* Ru (ruthenium) (P6<sub>3</sub>/mmc, No. 194), freestanding 1.07 nm thick membrane with (0001) surface orientation, made, thickness: 5 atomic layers, adsorbate: Cl (ordered, top side only), coverage: 7.9 atoms/nm²: RPBE on rescaled r2SCAN geometries (remark: this method missed its lab check on elements' work functions) average work function of the top and bottom surfaces 4.86 eV
* one Pd atom on a suspended graphene membrane with two adjacent carbon atoms missing, as adsorbed, periodic sheet model with 70 atoms: r2SCAN+rVV10 adatom-side work function 4.51 eV